DFT results

GaN, layered hexagonal, buckling suppressed by constraint, cation-site dopants Sr (12.5%) and Ge (12.5%), stress-free, one quasi-random Ga36Sr6Ge6N48 cell by r2SCAN+rVV10 -> effective coordination number of N 3.3, mean bond length of N 1.954 Å
P21/c monoclinic HfO2 in which N occupies 1.56% and H occupies 1.56% of the anion sites, stress-free, Hf32O62NH cell by r2SCAN+rVV10 -> effective coordination number of N 4.0, mean bond length of N 2.134 Å
GaN, layered hexagonal, buckling suppressed by constraint, cation-site dopants Ca (16.7%) and Sn (16.7%), stress-free, one quasi-random Ga32Ca8Sn8N48 cell by r2SCAN+rVV10 -> effective coordination number of N 3.7, mean bond length of N 2.029 Å
layered hexagonal (held flat) GaN with Ca on 25% of the cation sites and Ge on 25% of the cation sites, stress-free, one quasi-random Ga24Ca12Ge12N48 cell by r2SCAN+rVV10 -> effective coordination number of N 3.3, mean bond length of N 1.975 Å